{"formula": "aqueous Si-N scission with H2F3⁻ as the etching species (Si(CH3)(NH2)2-NHSiH3 cluster for SiCN)", "case": "1 M etchant, 3 more waters treated explicitly, associative channel, distinct from the lowest-lying path found", "xc": "LC-ωPBE-D3(BJ)/SMD//B3LYP-D4", "remark": "this method missed its lab check; rough, as a constrained structure stands in for a saddle; ωB97M-V's Si-N barriers are far below those from measured etch rates", "Gibbs free energy barrier at 25 °C (largest rise from the reactants or any preceding minimum) [kJ/mol]": 40.4}
{"formula": "HBr attack on a GeH2(OH)-SeGeH3 cluster representing GeSe with Ge–Se bond rupture in aqueous medium", "case": "reactants plus 3 explicit H2O, preformed etchant complex conc. 1 M, direct non-adduct route", "xc": "r²SCAN-D4/SMD//B3LYP-D4", "remark": "this method missed its lab check; the vibrations don't confirm a saddle", "Gibbs free energy barrier at 25 °C (largest rise from the reactants or any preceding minimum) [kJ/mol]": 66.8, "log10 of the reaction rate per bond in 1/s from the Eyring equation at 25 °C with the preassociated etchant complex at 1 M": 1.1}
{"formula": "Si-Si bond cleavage in Si(NH2)3-SiH3 by OH⁻ in aqueous solution (Si-rich SiN_x cluster model)", "case": "with 3 extra explicit water molecules and 1 M etchant, via an associative route", "xc": "ωB97M-V/C-PCM//B3LYP-D4", "remark": "this method missed its lab check", "Gibbs free energy barrier at 25 °C (largest rise from the reactants or any preceding minimum) [kJ/mol]": 58.4, "base-10 logarithm of the per-bond Eyring rate in s⁻¹ at 25 °C and an etchant concentration of 1 mol L⁻¹": 2.6}
{"formula": "aqueous cleavage of the Si-C bond of Si(OH)2-CH2 in the ring Si(OH)2CH2(SiH2CH2)2 (a cluster model of SiC or SiCO) by HF", "case": "+3 explicit H2O, [etchant] = 1 mol/L, alternative to the lowest-barrier path, dissociative", "xc": "ωB97M-V/SMD//B3LYP-D4", "remark": "this method missed its lab check", "Gibbs free energy barrier at 25 °C (largest rise from the reactants or any preceding minimum) [kJ/mol]": 184.4}
{"formula": "Si-Si cleavage reaction between F⁻(aq) and the SiH(SiH3)2-SiH3 cluster model of silicon", "case": "with 3 extra explicit water molecules and 1 M etchant, via an associative route", "xc": "LC-ωPBE-D3(BJ)/SMD//B3LYP-D4", "remark": "this method missed its lab check", "Gibbs free energy barrier at 25 °C (largest rise from the reactants or any preceding minimum) [kJ/mol]": 131.1, "base-10 logarithm of the per-bond Eyring rate in s⁻¹ at 25 °C and an etchant concentration of 1 mol L⁻¹": -10.2}
{"formula": "oxidative attack of H2O2 on the Si–Si bond of Si(SiH3)F2–SiH3 (a cluster representing silicon) in water", "case": "cluster-continuum, 1 added explicit waters, etchant at 1 M, stepwise oxidative path", "xc": "r²SCAN-D4/SMD//B3LYP-D4", "remark": "this method missed its lab check", "Gibbs free energy barrier at 25 °C (largest rise from the reactants or any preceding minimum) [kJ/mol]": 93.3, "base-10 logarithm of the per-bond Eyring rate in s⁻¹ at 25 °C and an etchant concentration of 1 mol L⁻¹": -3.6}
{"formula": "aqueous cleavage of the In-O bond of In(OH)2(H2O)-OSn(OH)3 (a cluster model of an oxide of In, Ga, Zn or Sn, such as IGZO or ITO) by H2O2 (keeping its O-O bond)", "case": "3 addl. explicit H2O, 1 M etchant, alt. path (not lowest found), ligand association at the metal first", "xc": "ωB97M-V/SMD//B3LYP-D4", "remark": "this method missed its lab check; the metal has fewer neighbors than in many solids, so may react far more easily than its film; the metal may hold too few waters; ωB97M-V's barriers on metals are below measured ones; forms with a further bridge, which can be much lower, were left out", "Gibbs free energy barrier at 25 °C (largest rise from the reactants or any preceding minimum) [kJ/mol]": 57.3}
{"formula": "reaction Si(SiH3)(OH)2-SiH3 + HF2⁻ (Si-Si cleavage, aqueous, Si cluster model)", "case": "with 6 extra explicit water molecules and 1 M etchant, via an associative route", "xc": "ωB97M-V/C-PCM//B3LYP-D4", "remark": "this method missed its lab check", "Gibbs free energy barrier at 25 °C (largest rise from the reactants or any preceding minimum) [kJ/mol]": 55.4, "base-10 logarithm of the per-bond Eyring rate in s⁻¹ at 25 °C and an etchant concentration of 1 mol L⁻¹": 3.1}
{"formula": "the aqueous cleavage of the Si-Si bond of SiH2(SiH3)-SiH3 (a cluster model of silicon) by HF", "case": "2 further explicit waters, etchant at 1 mol/L, associative path", "xc": "DLPNO-CCSD(T)/CBS//B3LYP-D4 plus ωB97M-V/SMD solvation", "remark": "this method missed its lab check", "Gibbs free energy barrier at 25 °C (largest rise from the reactants or any preceding minimum) [kJ/mol]": 139.4, "base-10 logarithm of the per-bond Eyring rate in s⁻¹ at 25 °C and an etchant concentration of 1 mol L⁻¹": -11.6}
{"formula": "reaction in which HF2⁻, accompanied by NH4⁺, splits the Si–N bond of the silicon nitride model fragment Si(OH)F2-NHSiH3 in an aqueous medium", "case": "3 additional explicit water molecules, 1 M preassociated etchant, alternative associative pathway, not the lowest path found", "xc": "LC-ωPBE-D3(BJ)/SMD//B3LYP-D4", "remark": "this method missed its lab check; ωB97M-V's Si-N barriers are far below those from measured etch rates", "Gibbs free energy barrier at 25 °C (largest rise from the reactants or any preceding minimum) [kJ/mol]": 33.9}
{"formula": "H3O⁺-mediated Al–As bond hydrolysis in Al(OH)2(H2O)–AsH2 (AlAs cluster model) in aqueous solution", "case": "hydrolysis reaction, 3 additional explicit waters, etchant concentration 1 mol/L", "xc": "ωB97M-V/SMD//B3LYP-D4", "remark": "this method missed its lab check; the metal has fewer neighbors than in many solids, so may react far more easily than its film; the metal may hold too few waters; ωB97M-V's barriers on metals are below measured ones", "Gibbs free energy barrier at 25 °C (largest rise from the reactants or any preceding minimum) [kJ/mol]": 42.5, "base-10 logarithm of the per-bond Eyring rate in s⁻¹ at 25 °C and an etchant concentration of 1 mol L⁻¹": 5.4}
{"formula": "the aqueous cleavage of the Si-O bond of Si(OH)2F-OSi(OH)3 (a cluster model of SiO2) by HF", "case": "6 further explicit waters, etchant at 1 mol/L, associative path", "xc": "PBE0-D3(BJ)/SMD//B3LYP-D4", "remark": "this method missed its lab check", "Gibbs free energy barrier at 25 °C (largest rise from the reactants or any preceding minimum) [kJ/mol]": 35.2, "base-10 logarithm of the per-bond Eyring rate in s⁻¹ at 25 °C and an etchant concentration of 1 mol L⁻¹": 6.6}
{"formula": "H3PO4 attack on a Si(OSiH3)F2-OSiH3 cluster representing SiO2 with Si–O bond rupture in aqueous medium", "case": "no added explicit water, 1 mol L⁻¹ etchant, alternative associative mechanism to the lowest-lying path found", "xc": "r²SCAN-D4/SMD//B3LYP-D4", "remark": "this method missed its lab check", "Gibbs free energy barrier at 25 °C (largest rise from the reactants or any preceding minimum) [kJ/mol]": 63.2}
{"formula": "aqueous reaction of HCl with Si(NH2)2F–NHSiH3 (a molecular model of silicon nitride) to cleave the Si–N linkage", "case": "3 extra explicit H2O, [preassociated etchant] = 1 M, associative mechanism", "xc": "LC-ωPBE-D3(BJ)/SMD//B3LYP-D4", "remark": "this method missed its lab check; probably overstates the barrier, as another protonated group would leave first; another of the molecules may react from a side branch more easily; ωB97M-V's Si-N barriers are far below those from measured etch rates", "Gibbs free energy barrier at 25 °C (largest rise from the reactants or any preceding minimum) [kJ/mol]": 76.8, "log10 of the reaction rate per bond in 1/s from the Eyring equation at 25 °C with the preassociated etchant complex at 1 M": -0.7}
{"formula": "aqueous Mo-O scission with H2PO4⁻ as the etching species (MoO2(OH)-OMoO2OH cluster for MoO3)", "case": "3 addl. explicit H2O, 1 M etchant, alt. path (not lowest found), ligand association at the metal first", "xc": "ωB97M-V/C-PCM//B3LYP-D4", "remark": "this method missed its lab check; the vibrations don't confirm a saddle; the metal has fewer neighbors than in many solids, so may react far more easily than its film; the metal may hold too few waters; ωB97M-V's barriers on metals are below measured ones; forms with a further bridge, which can be much lower, were left out", "Gibbs free energy barrier at 25 °C (largest rise from the reactants or any preceding minimum) [kJ/mol]": 39.9}
{"formula": "the aqueous cleavage of the In-O bond of In(OH)2(H2O)-OSn(OH)3 (a cluster model of an oxide of In, Ga, Zn or Sn, such as IGZO or ITO) by HF2⁻", "case": "3 further explicit waters, etchant at 1 mol/L, an alternative to the lowest path found, a path on which the metal first binds the new group", "xc": "LC-ωPBE-D3(BJ)/SMD//B3LYP-D4", "remark": "this method missed its lab check; the metal has fewer neighbors than in many solids, so may react far more easily than its film; the metal may hold too few waters; ωB97M-V's barriers on metals are below measured ones; forms with a further bridge, which can be much lower, were left out", "Gibbs free energy barrier at 25 °C (largest rise from the reactants or any preceding minimum) [kJ/mol]": 55.5}
{"formula": "oxidative reaction between the HO2⁻ ion and the Si–H bond of SiH(SiH3)F–H (a molecular model of silicon) in aqueous medium", "case": "3 additional explicit water molecules, 1 M etchant, stepwise oxidation", "xc": "DLPNO-CCSD(T)/CBS//B3LYP-D4 plus ωB97M-V/SMD solvation", "remark": "this method missed its lab check", "Gibbs free energy barrier at 25 °C (largest rise from the reactants or any preceding minimum) [kJ/mol]": 49.3, "base-10 logarithm of the per-bond Eyring rate in s⁻¹ at 25 °C and an etchant concentration of 1 mol L⁻¹": 4.2}
{"formula": "the aqueous oxidation of the Si-H bond of Si(OSiH3)2(SiH3)-H (a cluster model of silicon's native oxide) by H2O2 with NH3", "case": "3 further explicit waters, etchant at 1 mol/L, its parts already together, multistep oxidation", "xc": "r²SCAN-D4/SMD//B3LYP-D4", "remark": "this method missed its lab check", "Gibbs free energy barrier at 25 °C (largest rise from the reactants or any preceding minimum) [kJ/mol]": 31.8, "log10 of the reaction rate per bond in 1/s from the Eyring equation at 25 °C with the preassociated etchant complex at 1 M": 7.2}
{"formula": "cleavage of the Si-N bond in Si(NH2)2(OH)-NH2 (Si3N4 cluster model) by aqueous HF in the presence of H3PO4", "case": "3 extra explicit H2O, [preassociated etchant] = 1 M, associative mechanism", "xc": "PBE0-D3(BJ)/SMD//B3LYP-D4", "remark": "this method missed its lab check; ωB97M-V's Si-N barriers are far below those from measured etch rates", "Gibbs free energy barrier at 25 °C (largest rise from the reactants or any preceding minimum, including off-path minima) [kJ/mol]": 43.0, "log10 of the reaction rate per bond in 1/s from the Eyring equation at 25 °C with the preassociated etchant complex at 1 M": 5.3}
{"formula": "the aqueous cleavage of the Ga-As bond of Ga(OH)2(H2O)-AsH2 (a cluster model of GaAs) by HF", "case": "4 further explicit waters, etchant at 1 mol/L, a path on which the metal first binds the new group", "xc": "PBE0-D3(BJ)/SMD//B3LYP-D4", "remark": "this method missed its lab check; the metal has fewer neighbors than in many solids, so may react far more easily than its film; the metal may hold too few waters; ωB97M-V's barriers on metals are below measured ones", "Gibbs free energy barrier at 25 °C (largest rise from the reactants or any preceding minimum) [kJ/mol]": 70.6, "base-10 logarithm of the per-bond Eyring rate in s⁻¹ at 25 °C and an etchant concentration of 1 mol L⁻¹": 0.4}
{"formula": "the aqueous cleavage of the Ge-Si bond of GeH2(SiH3)-SiH3 (a cluster model of SiGe) by HF", "case": "2 further explicit waters, etchant at 1 mol/L, direct path with no adduct", "xc": "ωB97M-V/SMD//B3LYP-D4", "remark": "this method missed its lab check; ωB97M-V's barriers for Ge and SiGe are far above those from measured etch rates", "Gibbs free energy barrier at 25 °C (largest rise from the reactants or any preceding minimum) [kJ/mol]": 190.6, "base-10 logarithm of the per-bond Eyring rate in s⁻¹ at 25 °C and an etchant concentration of 1 mol L⁻¹": -20.6, "log k2 (Eyring, per bond, k2 in M⁻¹ s⁻¹, 25 °C, infinite dilution)": -20.6}
{"formula": "aqueous Si-Si cleavage reaction between HF and the SiH(SiH3)2-SiH3 cluster model of silicon", "case": "1 further explicit water, etchant at 1 mol/L, associative path", "xc": "r²SCAN-D4/SMD//B3LYP-D4", "remark": "this method missed its lab check", "Gibbs free energy barrier at 25 °C (largest rise from the reactants or any preceding minimum) [kJ/mol]": 160.4, "base-10 logarithm of the per-bond Eyring rate in s⁻¹ at 25 °C and an etchant concentration of 1 mol L⁻¹": -15.3}
{"formula": "aqueous reaction Sc(OH)2(H2O)-OSi(OH)3 + HF (Sc–O cleavage, Sc silicate cluster model)", "case": "3 additional explicit waters, etchant concentration 1 mol/L, via initial coordination of the entering group to the metal", "xc": "ωB97M-V/SMD//B3LYP-D4", "remark": "this method missed its lab check; the metal has fewer neighbors than in many solids, so may react far more easily than its film; the metal may hold too few waters; ωB97M-V's barriers on metals are below measured ones; forms with a further bridge, which can be much lower, were left out", "Gibbs free energy barrier at 25 °C (largest rise from the reactants or any preceding minimum) [kJ/mol]": 54.4, "base-10 logarithm of the per-bond Eyring rate in s⁻¹ at 25 °C and an etchant concentration of 1 mol L⁻¹": 3.3}
{"formula": "wet-etch step in which H3PO4 and H3O⁺ in water jointly break the Si-O bond of the SiO2 cluster model SiF3-OSiH3", "case": "3 extra explicit H2O, [preassociated etchant] = 1 M, associative mechanism", "xc": "ωB97M-V/SMD//B3LYP-D4", "remark": "this method missed its lab check; rough, as its top isn't a saddle", "Gibbs free energy barrier at 25 °C (largest rise from the reactants or any preceding minimum) [kJ/mol]": 60.8, "log10 of the reaction rate per bond in 1/s from the Eyring equation at 25 °C with the preassociated etchant complex at 1 M": 2.1}